Calculations on a Mg–vacancy defect pair (Mg_{Al}–V_{Al}) in 2H-aluminium nitride (charge q = 0, electron spin 1, symmetry ≈ Cs) with PBEsol on HSE06 geometries (remark: the ground state is unsure; may be spin-contaminated) yield a net spin on all the Al atoms of 0.04 electrons, a net spin on all the Mg atoms of 0.00 electrons and a net spin on all the N atoms of 1.96 electrons.